| formula | case | functional | remark | result |
|---|---|---|---|---|
| amorphous In-Ga-Zn oxide (In:Ga:Zn = 5:1:6) | Zn atom (bonded to 4 O; 3.23 Å from the defect) at interstitial H (charge -1; as H on metal; nearest metals Zn at 1.6 Å, In at 2.0 Å, Zn at 2.4 Å, Zn at 2.6 Å and Zn at 3.2 Å) | LAK on r2SCAN geometries | such values missed their lab check; a learned potential made the glass; usually not the lowest form at this charge; includes a lasting rearrangement of the glass | ⁶⁷Zn NQCC (C_Q) 22.7 MHz |
| amorphous gallium-zinc oxide (2:1 Ga:Zn) | Zn atom (bonded to 4 O at 1.94 to 2.08 Å), quenched sample no. 3, free of defects | LAK on r2SCAN geometries | such values missed their lab check; a learned potential made the glass | ⁶⁷Zn NQCC (C_Q) 13.0 MHz |
| amorphous In-Ga-Zn-O (In:Ga:Zn = 1:1:2) | Zn atom (bonded to 4 O at 1.96 to 2.07 Å), quenched sample no. 8, free of defects | LAK on r2SCAN geometries | such values missed their lab check; a learned potential made the glass | ⁶⁷Zn NQCC (C_Q) 11.5 MHz |
| amorphous indium-zinc oxide (1:2 In:Zn) | Zn atom (bonded to 4 O at 1.89 to 2.07 Å), quenched sample no. 6, free of defects | r2SCAN with semicore states | such values missed their lab check; a learned potential made the glass | ⁶⁷Zn NQCC (C_Q) 27.1 MHz |
| amorphous In-Ga-Zn oxide (In:Ga:Zn = 2:1:2) | Zn atom (bonded to 4 O at 1.92 to 2.04 Å), defect-free, quenched sample 5 | LAK on r2SCAN geometries | such values missed their lab check; a learned potential made the glass | ⁶⁷Zn NQCC (C_Q) 20.8 MHz |
| amorphous Ga-Zn oxide (Ga:Zn = 1:2) | Zn atom (bonded to 4 O; 3.63 Å from the defect) at an O vacancy (charge +2; the missing O was bonded to 2 Ga and 1 Zn; nearest metals Zn at 2.8 Å, Ga at 2.9 Å, Ga at 3.0 Å, Zn at 3.0 Å and Ga at 3.3 Å) | HSE06 on r2SCAN geometries | such values missed their lab check; a learned potential made the glass; includes a lasting rearrangement of the glass | ⁶⁷Zn NQCC (C_Q) 23.0 MHz |
| amorphous indium-zinc oxide (1:5 In:Zn) | Zn atom (bonded to 4 O; 2.29 Å from the defect) at an O vacancy holding two H (charge 0; as two H on metals; the missing O was bonded to 4 Zn; nearest metals Zn at 1.9 Å, Zn at 1.9 Å, Zn at 2.3 Å, Zn at 2.4 Å and Zn at 3.1 Å) | r²SCAN | such values missed their lab check; a learned potential made the glass; the sign means little, as η is near 1 | ⁶⁷Zn NQCC (C_Q) -25.6 MHz; asymmetry parameter η of the electric field gradient tensor 0.93 |
| amorphous gallium-zinc oxide (1:1 Ga:Zn) | Zn atom (bonded to 4 O; 2.61 Å from the defect) at interstitial H (charge -1; as a hydroxyl; nearest metals Zn at 2.3 Å, Zn at 2.5 Å, Zn at 2.6 Å, Zn at 2.6 Å and Ga at 2.8 Å) | HSE06 on r2SCAN geometries | such values missed their lab check; a learned potential made the glass; metals trap two of the electrons; the sign means little, as η is near 1 | ⁶⁷Zn NQCC (C_Q) 27.0 MHz |
| amorphous gallium-zinc oxide (1:5 Ga:Zn) | Zn atom (bonded to 4 O; 3.14 Å from the defect) at interstitial H (charge -1; as a hydroxyl; nearest metals Zn at 2.4 Å, Zn at 2.5 Å, Zn at 2.6 Å, Zn at 2.6 Å and Zn at 2.8 Å) | LAK on r2SCAN geometries | such values missed their lab check; a learned potential made the glass; it may ionize in a larger cell; metals trap two of the electrons, and in HSE06 such forms are almost never as stable as charge +1; includes a lasting rearrangement of the glass; the sign means little, as η is near 1 | ⁶⁷Zn NQCC (C_Q) 15.6 MHz |
| amorphous In-Ga-Zn oxide (In:Ga:Zn = 1:2:1) | Zn atom (bonded to 5 O; to 4 O without the defect; 2.99 Å from the defect) at an O vacancy (charge +2; the missing O was bonded to 2 In and 1 Ga; nearest metals Ga at 2.4 Å, In at 2.4 Å, In at 2.4 Å, Zn at 3.0 Å and In at 3.6 Å) | HSE06 on r2SCAN geometries | such values missed their lab check; a learned potential made the glass | ⁶⁷Zn NQCC (C_Q) -22.6 MHz |
| amorphous In-Ga-Zn-O (In:Ga:Zn = 2:1:3) | Zn atom (bonded to 4 O; 2.55 Å from the defect) (the lower in coupling of 2 such) at interstitial H (charge -1; as a hydroxyl; nearest metals Zn at 2.6 Å, Zn at 2.6 Å, In at 2.6 Å, In at 2.8 Å and In at 2.8 Å) | HSE06 on r2SCAN geometries | such values missed their lab check; a learned potential made the glass; it may ionize in a larger cell; metals trap two of the electrons, and in HSE06 such forms are almost never as stable as charge +1; includes a lasting rearrangement of the glass; the sign means little, as η is near 1 | ⁶⁷Zn NQCC (C_Q) -13.9 MHz |
| amorphous indium-zinc oxide (2:1 In:Zn) | Zn atom (bonded to 4 O; 3.86 Å from the defect) at an O vacancy (charge 0; the missing O was bonded to 4 In; nearest metals In at 1.4 Å, In at 2.0 Å, In at 2.4 Å, In at 2.8 Å and Zn at 3.7 Å) | r²SCAN | such values missed their lab check; a learned potential made the glass | ⁶⁷Zn NQCC (C_Q) 18.2 MHz; asymmetry parameter η of the electric field gradient tensor 0.32 |